Simulation summary

Task: estimate the B2GP-PLYP-D3(BJ)//ωB97X-D3(BJ) result for gaseous Mn(MeCp)(CO)2 (name: dicarbonyl(methylcyclopentadienyl)manganese) (remark: not checked against measurements; a ground state's spin is unsure; spin-contaminated).
Answer: vertical ionization energy 7.00 eV, vertical electron affinity 0.43 eV and adiabatic electron affinity 0.93 eV

Task: estimate the B2GP-PLYP-D3(BJ)//ωB97X-D3(BJ) result for gaseous ZnEt(iBu) (name: ethyl(isobutyl)zinc).
Answer: vertical ionization energy 8.48 eV

Task: estimate the CCSD(T)//ωB97X-D3(BJ) result for gaseous PFCl2 (name: dichlorofluorophosphine).
Answer: vertical ionization energy 10.88 eV

Task: estimate the r²SCAN-D4//ωB97X-D3(BJ) result for gaseous ZnCl(OMe) (name: chloro(methoxo)zinc) (remark: not checked against measurements).
Answer: vertical ionization energy 9.73 eV, adiabatic ionization energy 9.53 eV, adiabatic electron affinity 0.88 eV and anion vertical detachment energy 2.23 eV

Task: estimate the B2GP-PLYP-D3(BJ)//ωB97X-D3(BJ) result for gaseous SbEt3 (name: triethylantimony) (remark: not checked against measurements).
Answer: vertical ionization energy 7.98 eV and adiabatic ionization energy 7.51 eV

Q: What does B2GP-PLYP-D3(BJ)//ωB97X-D3(BJ) give for gaseous Ag(PMe3) (name: (trimethylphosphine)silver) (remark: not checked against measurements)?
A: The vertical ionization energy is 5.18 eV, the adiabatic ionization energy is 5.09 eV, the vertical electron affinity is 0.04 eV, the adiabatic electron affinity (the anion is in loosely held pieces) is 0.88 eV and the anion vertical detachment energy (the anion is in loosely held pieces) is 1.34 eV.

Task: estimate the ωB97M-V//ωB97X-D3(BJ) result for gaseous AlMe2(iPr) (name: isopropyldimethylaluminium).
Answer: vertical ionization energy 8.85 eV and adiabatic ionization energy 7.90 eV

Task: estimate the r²SCAN-D4//ωB97X-D3(BJ) result for gaseous [AlMe2Cl]2 (name: chlorodimethylaluminium dimer) (remark: this method's mean absolute error is over its lab check's limit).
Answer: vertical ionization energy 8.81 eV

Q: What does PBE0-D3(BJ)//ωB97X-D3(BJ) give for gaseous CoOI2 (name: diiodooxocobalt) (remark: not checked against measurements; the double hybrid and the other functionals disagree; a ground state's spin is unsure; an electronic state is unsure)?
A: The vertical ionization energy is 9.02 eV.

Q: What does ωB97M-V//ωB97X-D3(BJ) give for gaseous ScS (name: scandium monosulfide) (remark: not checked against measurements)?
A: The vertical ionization energy is 6.56 eV, the adiabatic ionization energy is 6.54 eV, the vertical electron affinity is 1.60 eV, the adiabatic electron affinity is 1.66 eV and the anion vertical detachment energy is 1.69 eV.

Task: estimate the CCSD(T)//ωB97X-D3(BJ) result for gaseous CaS (name: calcium monosulfide) (remark: not checked against measurements).
Answer: vertical ionization energy 6.89 eV, adiabatic ionization energy 6.67 eV, vertical electron affinity 1.30 eV, adiabatic electron affinity 1.42 eV and anion vertical detachment energy 1.41 eV

Task: estimate the B2GP-PLYP-D3(BJ)//ωB97X-D3(BJ) result for gaseous CoOCl (name: chlorooxocobalt) (remark: not checked against measurements; the double hybrid and the other functionals disagree).
Answer: vertical ionization energy 12.07 eV

Task: estimate the PBE0-D3(BJ)//ωB97X-D3(BJ) result for gaseous CCl3Br (name: bromotrichloromethane).
Answer: vertical ionization energy 10.58 eV

Task: estimate the B2GP-PLYP-D3(BJ)//ωB97X-D3(BJ) result for gaseous VF5 (name: vanadium pentafluoride) (remark: not checked against measurements).
Answer: vertical ionization energy 14.91 eV, adiabatic ionization energy 12.91 eV, vertical electron affinity 3.38 eV, adiabatic electron affinity 3.98 eV and anion vertical detachment energy 4.32 eV

Task: estimate the B2GP-PLYP-D3(BJ)//ωB97X-D3(BJ) result for gaseous InF(NH2)2 (name: diamidofluoroindium) (remark: not checked against measurements).
Answer: vertical ionization energy 9.95 eV, adiabatic ionization energy 9.02 eV, adiabatic electron affinity 0.97 eV and anion vertical detachment energy 2.01 eV

Q: What does CCSD(T)//ωB97X-D3(BJ) give for gaseous AsClBr2 (name: dibromochloroarsine)?
A: The vertical ionization energy is 10.25 eV.

Q: What does PBE0-D3(BJ)//ωB97X-D3(BJ) give for gaseous ZrCl4(C2H4) (name: tetrachloro(ethylene)zirconium) (remark: not checked against measurements)?
A: The vertical ionization energy is 10.45 eV, the vertical electron affinity is 1.21 eV, the adiabatic electron affinity is 2.09 eV and the anion vertical detachment energy is 3.31 eV.

Q: What does B2GP-PLYP-D3(BJ)//ωB97X-D3(BJ) give for gaseous OPh (name: phenoxyl radical) (remark: not checked against measurements; spin-contaminated)?
A: The vertical ionization energy is 8.46 eV, the vertical electron affinity is 2.29 eV and the anion vertical detachment energy is 2.45 eV.

Task: estimate the PBE0-D3(BJ)//ωB97X-D3(BJ) result for gaseous WH (name: tungsten monohydride) (remark: not checked against measurements; includes a large, rough spin-orbit shift).
Answer: vertical ionization energy 8.13 eV, adiabatic ionization energy 8.12 eV, vertical electron affinity 0.73 eV, adiabatic electron affinity 0.74 eV and anion vertical detachment energy 0.76 eV

Task: estimate the ωB97M-V//ωB97X-D3(BJ) result for gaseous NiCl2(thf) (name: dichloro(tetrahydrofuran)nickel) (remark: not checked against measurements).
Answer: vertical ionization energy 10.10 eV, vertical electron affinity 1.80 eV, adiabatic electron affinity 2.07 eV and anion vertical detachment energy 2.39 eV

Q: What does r²SCAN-D4//ωB97X-D3(BJ) give for gaseous SnMeCl3 (name: trichloro(methyl)tin) (remark: not checked against measurements)?
A: The vertical ionization energy is 10.59 eV, the adiabatic ionization energy is 10.18 eV, the vertical electron affinity is 0.42 eV, the adiabatic electron affinity is 1.89 eV and the anion vertical detachment energy is 3.12 eV.

Task: estimate the r²SCAN-D4//ωB97X-D3(BJ) result for gaseous SiH3O (name: siloxy radical) (remark: not checked against measurements).
Answer: vertical ionization energy 11.02 eV, adiabatic ionization energy (the cation is rearranged) 6.39 eV, vertical electron affinity 2.58 eV and anion vertical detachment energy 3.40 eV

Task: estimate the r²SCAN-D4//ωB97X-D3(BJ) result for gaseous MoCl3I (name: trichloroiodomolybdenum) (remark: not checked against measurements).
Answer: vertical ionization energy 8.30 eV, adiabatic ionization energy 8.31 eV and adiabatic electron affinity 2.60 eV

Q: What does ωB97M-V//ωB97X-D3(BJ) give for gaseous P(CF3)3 (name: tris(trifluoromethyl)phosphine)?
A: The vertical ionization energy is 11.56 eV.